| formula | symmetry | case | theory | remark | result |
|---|---|---|---|---|---|
| TlPO4 | I-4 | - | HSE | doubtful: it relaxed to a cell whose proportions differ from the given one's by over 8% | lowest optical phonon at the zone centre (negative if imaginary) 89.60 cm⁻¹ |
| cesium strontium magnesium sulfide (Cs₂SrMg₂S₄) | C2/m, #12 | -0.8% biaxial strain parallel to (001) | HSE | - | lowest optical phonon at the zone centre (negative if imaginary) 36.83 cm⁻¹ |
| intermetallic HfTaIr₄Zn₂ | P4/mmm, #123 | - | PET-OMat-S (machine-learned potential) | - | lowest optical phonon at the zone centre (negative if imaginary) 84.55 cm⁻¹ |
| tetragonal Cu₂HgI₄ | - | uniaxially strained by +3% along [001] | GGA-PBEsol | - | lowest optical phonon at the zone centre (negative if imaginary) 38.26 cm⁻¹ |
| YRu2GeSi | I4mm | +3% biaxial strain in the (001) plane | HSE | - | lowest optical phonon at the zone centre (negative if imaginary) 120.0 cm⁻¹ |
| zincblende HgTe | - | uniaxially strained by +2% along [111] | rev-vdW-DF2 | - | lowest optical phonon at the zone centre (negative if imaginary) 100.7 cm⁻¹ |
| strontium lead sulfide (Sr₂PbS₃) | P3̄m1, #164 | - | GGA-PBEsol | - | lowest optical phonon at the zone centre (negative if imaginary) 50.93 cm⁻¹ |
| intermetallic V₆CoPd | Pm3̄, #200 | - | GGA-PBEsol | - | lowest optical phonon at the zone centre (negative if imaginary) 135.6 cm⁻¹ |
| CrB-type CaSi | - | uniaxially strained by -3% along [100] | SevenNet-0 (machine-learned potential) | - | lowest optical phonon at the zone centre (negative if imaginary) 125.5 cm⁻¹ |
| calcium cadmium zinc sulfide (CaCdZnS₃) | Cm, #8 | - | GGA-PBEsol | - | lowest optical phonon at the zone centre (negative if imaginary) 50.17 cm⁻¹; mean electronic relative permittivity 5.252; long-wavelength refractive index (mean over directions) 2.292 |
| In4NAs3 | P3m1 | at 4.5 GPa | MACE-MPA-0 (machine-learned potential) | - | lowest optical phonon at the zone centre (negative if imaginary) 28.09 cm⁻¹ |
| intermetallic V₈Au | I4/mmm, #139 | +1% biaxial strain parallel to (001) | GGA-PBEsol | - | lowest optical phonon at the zone centre (negative if imaginary) 111.6 cm⁻¹ |